Simulation summary

With EAM (force field), we obtain for CuAg3 (P4/nmm) a bulk modulus of 115 GPa.

With hybrid DFT (HSE06), we obtain for YF3 (P-3c1) a calculated direct band gap of 9.979 eV.

With hybrid DFT (HSE06), we obtain for La_i⁰ in W2ZnLa2Ba2O12 (R-3) (38-site supercell, all Δμ = 0 relative to the elemental phases) (remark: doubtful: it includes the strain energy of another functional's geometry) a defect formation energy of 2.39 eV.

With r2SCAN+D3(BJ), we obtain for Mg_Li in VLi2GeO5 (P4/nmm) (doped with 12.5% magnesium) a calculated maximum bandgap in the neighbourhood of the Fermi energy of 1.781 eV and a calculated HOMO-LUMO gap of 0.000 eV.

With hybrid DFT (HSE06), we obtain for the W8Nb2Ta(100) surface (C2/m) (thickness t = 7.8 Å) an E_vac − EF of 3.87 eV.

Calculations on Au_Mo in MoMgN2 (P63/mmc) (1 of 8 replaced) with DFT (r2SCAN) (remark: doubtful) yield a total magnetization of the cell of 0.250 μB and a largest atomic spin magnetic moment of 0.057 μB.

With DFT (r2SCAN), we obtain for V_Fe⁰ (site 2 of 3) in Fe4TaHf (P-3m1) (simulation box of 36 atoms) an electronic density of states near the Fermi level (within about 0.4 eV) of 0.677 states/eV per atom, a spin polarisation near the Fermi level of 12.41 %, a total magnetization of the cell of 43.77 μB and a largest atomic spin magnetic moment of 2.678 μB.

Calculations on GaCr2V2Se8 (Imm2) with r2SCAN+rVV10 yield a largest atomic spin magnetic moment of 2.986 μB.

With r2SCAN+rVV10, we obtain for Mn_Cu in chalcopyrite GaCuTe2 (1 of 8 replaced) a total magnetization of the cell of 4.074 μB and a largest atomic spin magnetic moment of 4.241 μB.

With MACE-MPA-0 (machine-learned potential), we obtain for NiV2S4 (C2/m) a formation enthalpy of -0.80 eV atom⁻¹.

Calculations on Mn4Cr3Ru (Pmmm) with SevenNet-l3i5 (machine-learned potential) yield a highest Γ-point phonon frequency of the simulation cell of 260.0 cm-1.

With DFT (PBEsol), we obtain for Cl_O (site 3 of 4) in Nb2Cu3O8 (P-1) (doped with 12.5% chlorine) (remark: not the ground state) an electronic density of states near the Fermi level (within about 0.4 eV) of 0.364 states/eV per atom, a spin polarisation near the Fermi level of -55.16 %, a total magnetization of the cell of 2 μB and a largest atomic spin magnetic moment of 0.503 μB.

As measured, undoped ZnS (4H, P63mc) has a band gap of 3.85 eV. With DD-RSH-CAM, we obtain for W_Zn (site 1 of 2) in 4H-ZnS (P63mc) (1 of 16 replaced) a calculated maximum bandgap in the neighbourhood of the Fermi energy of 2.198 eV and a calculated HOMO-LUMO gap of 1.461 eV.

Calculations on the GaIn2PSb2(100) surface (I-4m2) (thickness t = 10.9 Å) with HISS yield a calculated direct band gap of 1.230 eV.

Calculations on VTi3CN3 (R3m) with PET-OMAD-S (machine-learned potential) yield a C44 of 186.9 GPa, a Poisson's ratio (Hill) of 0.253, a longitudinal sound velocity vl (polycrystalline) of 9.395 km/s, a transverse sound velocity vt of the polycrystalline aggregate of 5.402 km/s and a Debye temperature from elastic constants of 853.0 K.

With hybrid DFT (HSE06), we obtain for Cs4Sn3PbBr12 (I4/m) a mixing energy relative to CsPbBr3 and CsSnBr3 in the P4/mbm structure of 1.773 meV per atom.

With r2SCAN-L, we obtain for RuWV4 (Cmmm) an electronic density of states near the Fermi level (within about 0.2 eV) of 0.512 states/eV per atom.

With PBEsol+SOC, we obtain for the (001) surface of FePt2 (I4/mmm) (11.3 Å film) a surface formation energy of 1.88 J/m².

With AM05, we obtain for Pb_Al in Al2CuIr (Fm-3m) (1 of 16 replaced) an electronic density of states near the Fermi level (within about 0.4 eV) of 0.378 states/eV per atom.

With DFT (PBEsol), we obtain for the CuCo3(11-20) surface (R-3m) (thickness t = 6.1 Å) an E_vac − EF of 4.58 eV.

Calculations on the MoCa2O5(100) surface (C2) (thickness t = 4.3 Å) with DFT (r2SCAN) yield an electron affinity of 1.88 eV.

Calculations on the PdCs2Te2(100) surface (Immm) (thickness t = 8.1 Å) with DFT (r2SCAN) yield an average distance from each atom to its closest neighbor of 3.022 angstrom, an extent of the slab's atomic coordinates along the surface normal of 7.181 angstrom and a minimum interatomic distance of 2.506 angstrom.

Calculations on W2HfTiSi2Ge6 (C2) with DFT (r2SCAN) yield an electronic density of states near the Fermi level (within about 0.4 eV) of 0.326 states/eV per atom and a mixing energy relative to WTiSiGe3 and WHfSiGe3 in the C2 structure of 1.971 meV per atom.

Calculations on the (001) surface of FeCo4Ni4 (I4/mmm) (3.5 Å film) with DFT (LDA) yield a largest atomic spin magnetic moment of 2.997 μB.

With DFT (PBEsol), we obtain for N_O (next to 1 P) in VY2PO8 (I-4m2) (1 of 24 replaced) a substitutional energy of 5.21 eV.

Calculations on Ni_Hf⁰ (14-fold site) in AlNiPdHf (P-6m2) (simulation box of 32 atoms) with optB88-vdW yield an electronic density of states near the Fermi level (within about 0.4 eV) of 0.592 states/eV per atom.

Calculations on the Zr5CaN6(010) surface (C2/m) (thickness t = 4.9 Å) with DFT (r2SCAN) yield an E_vac − EF of 2.95 eV.

With MS-PBEl, we obtain for the Ga2NiRuLa(100) surface (P4/nmm) (thickness t = 8.7 Å) an E_vac − EF of 3.70 eV.

With r2SCAN+D3(BJ), we obtain for Ga2TeSe (P2/m) a hole eff. mass (directional harmonic avg.) of 0.245 mₑ.

Calculations on PdHfSi (P-62m) with DFT (r2SCAN) yield a calculated energy band gap of 0.00 eV.

With PBEsol+D3(BJ), we obtain for the HgCdS2(10-10) surface (R-3m) (thickness t = 7.1 Å) an electron affinity of 4.76 eV.

With DFT (PBEsol), we obtain for Cr2Sr3O8 (C2) an electronic density of states near the Fermi level (within about 0.4 eV) of 0.382 states/eV per atom, a spin polarisation near the Fermi level of 97.91 %, a Hill shear modulus of 37.64 GPa, a polycrystalline Young's modulus (Hill) of 99.09 GPa, a largest atomic spin magnetic moment of 0.766 μB and a Poisson's ratio (Hill) of 0.316.